Simulation summary

| formula | space group | system | theory | remark | result |
|---|---|---|---|---|---|
| MgY2Te4 | C2/m | (001) slab, slab thickness = 13.1 Å | HSE06 hybrid DFT | - | ionization energy 5.01 eV |
| Pd5Au | Cmmm | - | WC | - | computed Eg 0.00 eV |
| Be2STe | I-42d | As substituting for S, 1 in 8 | SCAN | doubtful | total magnetic moment per cell 0.333 μB; largest local magnetic moment (spin contribution) 0.090 μB |
| Y5Bi4Se | I4/m | (100) slab, slab thickness = 14.5 Å | r2SCAN meta-GGA | - | density of states within about 0.2 eV of the Fermi energy 0.242 states/eV per atom |
| TaW3S7Se | Cm | neutral S self-interstitial (S_i), 24-atom supercell, elemental reference states | rVV10 | doubtful: the cells may differ in a second way, such as a distortion that only some of them made, so their differences needn't come from the stated change | energy of formation 2.48 eV |
| BaMo3Te3 | P63/m | (0001) slab, slab thickness = 4.6 Å | r2SCAN meta-GGA | - | ionization energy 4.81 eV |
| Ti2VO6 | P42/mnm | - | r²SCAN0 | - | computed occupied-unoccupied gap 3.482 eV; largest local magnetic moment (spin contribution) 0.861 μB |
| BaGeOsO6 | P312 | neutral Cu interstitial (Cu_i), 27-atom supercell, elemental reference states | r2SCAN meta-GGA | - | energy of formation 0.24 eV |
| Cu5Al | P-62m | (10-10) slab, slab thickness = 11.5 Å | HSE06 hybrid DFT | - | density of states within about 0.2 eV of the Fermi energy 0.271 states/eV per atom |
| Ba2MgP2 | Ibam | O-for-P substitution (OP), on 1 of 12 sublattice sites | DFT-LDA | - | computed largest gap near EF 0.646 eV; computed occupied-unoccupied gap 0.000 eV |
| InGaS2 | Cm | 2D form, N = 3 layers | HSE06+D3 | - | mean nearest-neighbour distance 2.390 Å; out-of-plane distance between the outermost atoms 12.87 Å; average interlayer distance d 4.954 Å |
| RbNaCuAs | Ama2 | - | HSE06 hybrid DFT | - | computed Eg 1.40 eV |
| SrMgSn | Pnma | (100) slab, slab thickness = 8.1 Å | r2SCAN meta-GGA | - | γ_surf 0.99 J/m² |
| Pu4SO3F4 | I-42m | - | SevenNet-l3i5 (machine-learned potential) | - | E_form -3.17 eV atom⁻¹ |
| GaAl7P7As | Cm | neutral P-site vacancy (VP) (site 7 of 7), 32-atom supercell, elemental reference states | r²SCAN+D3(BJ)-ATM | - | energy of formation 4.19 eV |
| Ca2CdO3 | P-3m1 | - | DFT (PBEsol) | - | onset of the high-absorption region (α ≥ 10/μm) 3.629 eV; R(589 nm) 14.62 %; n(589 nm) 2.238; imaginary part of the refractive index at 589 nm 0.000; n(193 nm) 2.129; imaginary part of the refractive index at 193 nm 0.900 |
| Zr3SiO8 | I-42m | neutral Zr-site vacancy (VZr) (4-fold site), 24-site supercell | r2SCAN meta-GGA | - | total magnetic moment per cell 4 μB; largest local magnetic moment (spin contribution) 0.775 μB |
| Rh2Al5 | P63/mmc | Zn-for-Al substitution (ZnAl) (next to 8 Al and 4 Rh), on 1 of 20 sublattice sites | HLE17 | - | density of states within about 0.4 eV of the Fermi energy 0.241 states/eV per atom |
| Ti2MoCu | Fm-3m | (110) slab, slab thickness = 4.3 Å | rev-vdW-DF2 | - | density of states within about 0.2 eV of the Fermi energy 1.434 states/eV per atom |
| Nb5Te | Cmmm | (010) surface, 6.9 Å film | r²SCAN+SOC | - | WF 4.77 eV |
| InAuNiSn | P3m1 | neutral Sn self-interstitial (Sn_i), 36-atom supercell, elemental reference states | MACE-MPA-0 (machine-learned potential) | - | energy of formation 0.79 eV |
| LaRhGa3 | I4mm | - | PET-OMAD-S (machine-learned potential) | - | compression modulus 87 GPa |
| Ba2GeO2Te2 | P21/m | neutral Ge-site vacancy (VGe), 28-site supercell | HSE06 hybrid DFT | - | computed largest gap near EF 1.143 eV; computed occupied-unoccupied gap 1.143 eV |
| Cs2SrSn2S4 | C2/m | - | GW (G₀W₀@HSE06) | - | computed Eg 2.00 eV |
| MgPt2Si2 | C2/m | (010) slab, slab thickness = 10.3 Å | DFT (PBEsol) | - | WF 4.47 eV |
| Pt5Ni7 | C2/m | (001) slab, slab thickness = 11.0 Å | DFT (PBEsol) | - | magnetic moment 0.55 μ_B/atom |
| Ti2AgCu3 | P3m1 | (11-20) slab, slab thickness = 6.7 Å | vdW-DF2 | doubtful: it includes the strain energy of another functional's geometry | γ_surf 0.94 J/m² |
| Na4CdAs2 | R-3m | (11-20) surface, 7.7 Å film | DFT (PBEsol) | - | γ_surf 0.39 J/m² |
| In2SSe2 | C2/m | 2D form, 1-layer | HSE06+D3(BJ) | - | ionization energy 6.72 eV |
| Rh14CuAl | P4/mmm | neutral Rh-site vacancy (VRh) (site 2 of 5), 32-atom supercell, elemental reference states | DFT (PBEsol) | - | energy of formation 2.37 eV |
| Mg3Y4Ru2 | P2/m | neutral Ru-on-Mg antisite defect (RuMg) (10-fold site), 36-site supercell | r²SCAN+SOC | - | density of states within about 0.4 eV of the Fermi energy 0.730 states/eV per atom |
| ScAlN2 | Pmc21 | neutral N-site vacancy (VN) (4-fold site), 32-site supercell | HSE06 hybrid DFT | - | computed largest gap near EF 1.324 eV; computed occupied-unoccupied gap 0.303 eV; total magnetic moment per cell 1 μB; largest local magnetic moment (spin contribution) 0.114 μB |